r²SCAN predicts that AgF6KPt [P-31c] has an average volume of potassium atoms by Bader partitioning of 18.9 Å3, an average volume of silver atoms by Bader partitioning of 21.6 Å3, an average volume of platinum atoms by Bader partitioning of 12.5 Å3 and an average volume of fluorine atoms by Bader partitioning of 13.8 Å3.

r2SCAN+rVV10 predicts that Hg2Cr2TiS6 [C2/m] has an E_f of -0.8 eV per atom.

r²SCAN gives ScPtZnIn [F-43m] a 3d-projected electron count per Sc site in the occupied bands of 2.1, a normalized first moment of the occupied Sc 3d projected density of states about EF of -2.23 eV, a 5d-projected electron count per Pt site in the occupied bands of 9.1, a normalized first moment of the occupied Pt 5d projected density of states about EF of -3.45 eV, a 3d-projected electron count per Zn site in the occupied bands of 10 and a normalized first moment of the occupied Zn 3d projected density of states about EF of -7.85 eV.

r²SCAN gives Ni2IrZn8 [C2/m] an energy width ΔE of the hyperbolic window of 0.00 eV and a mean interband ε″ (800–2500 nm) of 41.